DFT results

When GeN8PbSi4 in I-4 is calculated with DFT (PBEsol), the hole effective mass (harmonic mean over directions) is 1.414 mₑ.
When Bi2FeMnO6 in P4/mmm is calculated with PW91, the mean density of states in a window of roughly ±0.2 eV centred on E_F is 0.395 states/eV per atom, the spin polarisation in the vicinity of the Fermi level is -43.62 % and the maximum local spin moment is 3.285 μ_B.
We ran HSE06@PBE on SnPtS2Se2 in P3m1 (+2.4% uniaxial strain along [1-100]) and found that its computed bandgap is 0.82 eV.
We ran PET-OMat-S+D3(BJ) (machine-learned potential) on monoclinic InGaO3 in C2/m (+3% biaxial strain in the (001) plane, other dimensions held) and found that its E(ε) − E(0) is 21.64 meV per atom and its average in-plane normal stress (+ tensile, − compressive) is 8.508 GPa.